First-principles data

ScBiSb2Se6 [Cm, monoclinic], free-standing 2D crystal, 2 layers / rVV10 / electron band mass: 0.23 m_0
ordered GaAs0.5Sb0.5 [P2_1, monoclinic], (100) face, 7.6 Å film / HSE (remark: doubtful: this k-mesh is coarse for a metal) / CBM depth below vacuum: 4.06 eV
PtAg5 [P4/mmm, tetragonal] / r²SCAN / a-axis length: 2.856 angstrom / cell length c: 12.38 angstrom / mass density: 12.07 g/cm³ / average nearest-neighbor distance ⟨dNN⟩: 2.851 angstrom / shortest nearest-neighbor distance: 2.847 angstrom
Pb5SnS3Se3 [P3m1, trigonal] / PET-OMAD-S (machine-learned potential) / bulk modulus B: 52 GPa
CsTeSe3 [P2_1/c, monoclinic], (001) face, 19.6 Å film / LDA / calculated bandgap energy: 0.68 eV
FeRh4Si2 [R-3m] / GGA-PBEsol / average DOS within approximately ±0.2 eV of the Fermi level: 0.358 states/eV per atom / spin polarisation of the electronic states near the Fermi level: -0.29 % / Voigt–Reuss–Hill shear modulus: 92.65 GPa / polycrystalline Young's modulus (Hill): 245.1 GPa / single-crystal elastic constant C11: 356.5 GPa / single-crystal elastic constant C12: 168.0 GPa
Zr5C4 [R-3m, rhombohedral], (10-11) face, 5.7 Å film / r²SCAN / electron work function: 3.37 eV
Na3VBr6 [C2, monoclinic] / r²SCAN+D3(BJ) / largest atomic spin magnetic moment: 1.926 μB
Ta2NbCo9 [R-3m, rhombohedral] / r²SCAN / lowest zone-center optical phonon frequency (negative if imaginary): 114.7 cm-1
γ-GaSe [R3m], Ta substituting for Ga (site 2 of 2), 1 in 14 / PET-OMat-S+D3(BJ) (machine-learned potential) / substitution energy: 2.50 eV
Ni5O8 [C2/m, monoclinic], (100) face, 9.0 Å film / vdW-DF2 (remark: not the ground state) / net magnetic moment μ: 0.30 μB/atom
RhCo2Ni3Al6 [P4mm, tetragonal], iron substituting for rhodium, 1 in 4 / GGA-PBEsol / average DOS within approximately ±0.4 eV of the Fermi level: 0.483 states/eV per atom / largest atomic spin magnetic moment: 0.162 μB
In3PAs2 [Imm2, orthorhombic] / r²SCAN / mean atomic volume: 27.5 Å³ per atom
Zr3Cr2N5 [C2/m] / HSE (remark: doubtful: it includes the strain energy of another functional's geometry) / formation energy per atom: -1.29 eV/atom
B11 TiAg, tin substituting for titanium, 1 in 16 / GGA-PBEsol / average DOS within approximately ±0.4 eV of the Fermi level: 0.589 states/eV per atom
ZrTa2AlC2 [P6_3/mmc, hexagonal], hafnium substituting for zirconium, 1 in 8 / HSE12s / average DOS within approximately ±0.4 eV of the Fermi level: 0.243 states/eV per atom
UReO6 [P4/mmm] / GGA-PBEsol / average DOS within approximately ±0.4 eV of the Fermi level: 0.611 states/eV per atom / mixing enthalpy with respect to Pm-3m UO3 and Pm-3m ReO3: 145.0 meV/atom
Ag3SbSe3 [R-3, rhombohedral], phosphorus substituting for antimony, 1 in 4 / LDA (remark: doubtful: it includes the strain energy of another functional's geometry) / substitution energy: 1.47 eV
Ca6PdBi2, (10-10) film, about 7 Å thick (on the ordered crystal's own axes), with Sr for the outermost Ca / r²SCAN / electron work function: 2.60 eV
CaNi2SiAs [I4mm, tetragonal] / PET-OMat-S (machine-learned potential) / bulk modulus B: 98 GPa
Zr4CoGa [P4/mcc, tetragonal] / GGA-PBEsol / formation energy per atom: -0.38 eV/atom
RbC2N2I3 [Pmmn, orthorhombic], selenium substituting for iodine (1-fold site), 1 in 12 / r²SCAN+rVV10 (remark: doubtful: it includes the strain energy of another functional's geometry) / substitution energy: 1.12 eV
Pb5CdS3Se3 [Pmm2, orthorhombic], neutral lead vacancy (site 4 of 5), 24-atom cell / r²SCAN / calculated max. energy gap near EF: 0.929 eV / calculated highest occupied to lowest unoccupied eigenvalue gap: 0.000 eV
BaAgP [P63/mmc], (11-20) surface, 4.4 Å film / r²SCAN / ionization potential: 3.18 eV